Compound & Space group & Case & Theory & Remark & Result \\
\hline
PtSSe & R$\bar{3}$m, No. 166 & P$_{Se}$, 1 in 8 & r2SCAN+D3(BJ) & - & lattice constant a 3.623 Å; lattice constant c 31.17 Å; mean distance from the doped site to its 3 nearest neighbours 2.388 Å; change in volume per atom -2.736 % \\
Ni$_3$IrSe$_8$ & - & nanosheet & BLYP & - & work function 5.0 eV \\
GaAl4N5 & I4/m & (110) surface, 4.6 Å film & r²SCAN & - & ionization potential 5.3 eV \\
V$_3$C$_2$Si & P6$_3$/mmc, No. 194 & v$_{C}^{0}$, 48-atom cell & HSE06 & - & density of states within about 0.4 eV of the Fermi level 0.459 states/eV per atom \\
Pb5SnS6 & C2/m & (010) surface, 12.5 Å film & HSE06 & - & calculated smallest direct gap 1.540 eV \\
MgFe$_2$MnN & P4/mmm, No. 123 & - & PBEsol & - & transverse speed of sound in a polycrystal 4.139 km/s; elastic Debye temperature 623.1 K \\
CdZn2O3 & Cc & (010) surface, 15.1 Å film & HISS & - & ionization potential 6.9 eV \\
Au$_2$Sb & P6$_3$/mmc, No. 194 & - & r²SCAN & - & formation energy 0.0 eV per atom \\
SrSnS3 & R-3 & (11-20) surface, 10.2 Å film & r²SCAN & - & ionization potential 6.0 eV \\
GaZr$_2$N & P6$_3$/mmc, No. 194 & Ga$_{i}^{0}$, 32-atom cell & r²SCAN & - & largest shift of a host atom 0.888 Å \\
Ge3Si2C & Cm & - & r²SCAN & - & mean distance from Ge to its nearest neighbour 2.139 Å \\
Al$_2$InPSb$_2$ & P3m1, No. 156 & (11$\bar{2}$0) facet, 4.3 Å film & r2SCAN+SOC & - & ionization potential 5.5 eV \\
BiSnIn & F$\bar{4}$3m, No. 216 & Tl$_{In}$, 1 in 8 & r²SCAN & - & lattice constant a 7.419 Å; mean distance from the doped site to its 4 nearest neighbours 3.266 Å; change in volume per atom 0.448 % \\
ordered CoGa$_{0.75}$Al$_{0.25}$ & P4/mmm, No. 123 & - & PBEsol & - & bulk modulus 200 GPa \\
Sn$_5$Ag & Fmmm, No. 69 & V$_{Sn}^{0}$ (site 2 of 3), 24-atom cell & rev-vdW-DF2 & - & density of states within about 0.4 eV of the Fermi level 0.450 states/eV per atom \\
AlRuMnTi & F$\bar{4}$3m, No. 216 & (110) facet, 4.2 Å film & PBEsol+SOC & doubtful & net magnetic moment 0.7 μB per atom \\
Nb$_4$TiC$_4$ & I4/m, No. 87 & (001) facet, 4.4 Å film & r²SCAN & - & density of states within about 0.2 eV of the Fermi level 0.454 states/eV per atom \\
Ag$_2$Sr$_2$SeTeF$_2$ & P4mm, No. 99 & K$_{Sr}$ (site 1 of 2), 1 in 8 & PBEsol & - & substitution energy 2.3 eV \\
Ni$_5$O$_8$ & R$\bar{3}$m, No. 166 & - & GAM & - & density of states within about 0.4 eV of the Fermi level 0.591 states/eV per atom; spin polarisation near the Fermi level -13.13 %; largest spin moment on one atom 1.053 μB \\
B11 AuTi & P4/nmm, No. 129 & Bi$_{Ti}$, 1 in 16 & HSE06 & - & density of states within about 0.4 eV of the Fermi level 0.376 states/eV per atom \\
TiMoAl6 & P4/mmm & neutral Al-on-Mo antisite, 32-atom cell & HSE06 & - & density of states within about 0.4 eV of the Fermi level 0.239 states/eV per atom \\
SrZn₂GeSi & I4mm & V_Sr[0], 25-atom cell, chemical potentials of the pure elements & rev-vdW-DF2 & doubtful: it includes the strain energy of another functional's geometry & formation energy 2.7 eV \\
InCu$_2$BaS$_4$ & I$\bar{4}$2m, No. 121 & V$_{Ba}^{0}$, 32-atom cell, from the pure elements & HSE06 & doubtful: it includes the strain energy of another functional's geometry & formation energy 7.0 eV \\
TaNbPd & P4/nmm & (100) surface, 6.5 Å film & WC & doubtful: it includes the strain energy of another functional's geometry & surface energy 2.9 J/m² \\